A neutral native Ni interstitial in Pd3NiSe4 [P4_2/m] (32-atom supercell, referenced to the pure elements) was studied in rVV10 (remark: doubtful: it includes the strain energy of another functional's geometry), where its ΔEf equals 1.4 eV.